Formula & Space group & System & Method & r2SCAN E$_{ads}$(CH$_4$, molecular) [eV] \\
\hline
Mg$_9$Ge$_5$(11$\bar{2}$3) & #176 & - & r2SCAN & -0.09 \\
ErLiTe$_2$(001) & #113 & - & r2SCAN & -0.27 \\
InZn$_2$AgS$_4$(101) & #121 & - & r2SCAN & -0.15 \\
In$_5$Co$_{13}$Sc$_{36}$(010) & #12 & - & r2SCAN & -0.16 \\
NbTiO$_4$(010) & #65 & - & r2SCAN & -0.20 \\
Ga$_2$RhLi(111) & #225 & - & r2SCAN & -0.12 \\
Sn$_2$Cd$_4$Sr(041) & #65 & - & r2SCAN & -0.15 \\
hexagonal ReB$_2$(10$\bar{1}$0) & #194 & - & r2SCAN & -0.25 \\
Al2AuPr & R-3m & (0001) slab & r2SCAN & -0.23 \\
Heusler AlHfRh$_2$(110) & - & - & r2SCAN & -0.27 \\
K$_2$GeSe$_3$(101) & #2 & - & r2SCAN & -0.11 \\
LiLa3Ge3 & Cmcm & (010) surface & r2SCAN & -0.19 \\
chalcopyrite CdGeP2 & I-42d & (110) surface & r2SCAN & -0.09 \\
CaTi3N4 & I4/mmm & (100) surface & r2SCAN & -0.14 \\
ThMg2Pd5 & I4/mmm & (114) surface & r2SCAN & -0.24 \\
SnCuY(10$\bar{1}$2) & #186 & - & r2SCAN & -0.25 \\
Bi$_4$Au$_3$Nd$_3$(110) & #220 & - & r2SCAN & -0.28 \\
AlNi$_5$Sc$_{12}$(100) & #71 & - & r2SCAN & -0.13 \\
K2NaAlAs2 & Ibam & (010) surface & r2SCAN & -0.10 \\
Sn$_2$Sc$_4$N(001) & #139 & - & r2SCAN & -0.18 \\
AlK$_3$Cs$_6$Sb$_4$(10$\bar{1}$2) & #194 & - & r2SCAN & -0.08 \\
Sn$_2$Pd$_4$K(110) & #140 & - & r2SCAN & -0.11 \\
NiZnLa$_2$O$_6$(10$\bar{1}$4) & #148 & - & r2SCAN & -0.15 \\
ζ-Nb$_2$O$_5$(111) & - & - & r2SCAN & -0.15 \\